Calculated properties

1. orthorhombic LiAlTiO₄ [Imma, No. 74]: r2SCAN computed band gap 3.10 eV
2. rhombohedral NaMoO₂ [R3̄m, No. 166]: r²SCAN+U ΔE_f -1.98 eV/atom
3. hexagonal MgInCl₃ [P6₃/mmc, No. 194]: r²SCAN+rVV10 total magnetic moment per atom 0.00 μB per atom
4. orthorhombic LiV₂N₃ [Cmcm, No. 63]: r²SCAN+DMFT at 600 K with a fixed double counting, paramagnetic PM-state E_gap (DMFT) 0.0 eV, m*/m_DFT from DMFT 1.28, γ_DMFT per f.u. 11.1 mJ/(mol K²), max. local √⟨m_z²⟩ (DMFT) 1.65 μ_B, largest dynamically screened local magnetic moment along a single axis in the paramagnetic phase (DMFT) 0.20 μ_B
5. hexagonal carbon nitride [P6₃/m, No. 176]: r2SCAN computed band gap 3.76 eV
6. thortveitite-type scandium pyrogermanate: r2SCAN ΔE_f -2.75 eV/atom
7. Ag6SiF12 [R-3]: r2SCAN (remark: the magnetic order is undecided) maximum local moment m_max 0.22 μ_B, magnetisation μ_0M 0.09 T, magnitude of the spin polarisation P at the Fermi energy 100 %, energy of the lowest non-ferromagnetic order relative to the ferromagnetic state 4 meV per magnetic atom
8. GdMgSn [I4/mmm]: r2SCAN G 40 GPa, Young's modulus 97 GPa
9. hexagonal Ti₂CdC [P6₃/mmc, No. 194]: r2SCAN V/N 14.9 Å3/atom
10. orthorhombic Ca₂Pd₃Si₅ [Ibam, No. 72]: r2SCAN total magnetic moment per atom 0.00 μB per atom
11. calcium oxide: HSE06 Young's modulus calculated with HSE06 196 GPa, G 80.4 GPa, modulus of volume elasticity 115 GPa, minimum single-crystal shear modulus G_min 79.7 GPa, B/G 1.42 [experiment: Young's modulus = 181 GPa (polycrystal, 273 K), shear modulus = 81 GPa, bulk modulus = 111 GPa (halite, static compression)]
12. monoclinic WAl₄ [Cm, No. 8]: r2SCAN density 6.12 g/cm3, energy relative to competing phases 34 meV/atom, cohesive energy per atom 4.62 eV/atom, Fermi-level density of states 0.33 per eV per atom [experiment: density = 6.04 g/cm³ (X-ray)]
13. Mg3NiO4 [I4/mmm]: r²SCAN+U G 128 GPa, Young's modulus 310 GPa
14. SrAl2As2O7 [R-3]: r2SCAN ΔE_f -2.53 eV/atom
15. tetragonal TiIn [P4/mmm, No. 123], (201) face: r2SCAN γ_surf 1.44 J/m2
16. Mn2Zn5 [C2/c]: r2SCAN V/N 14.1 Å3/atom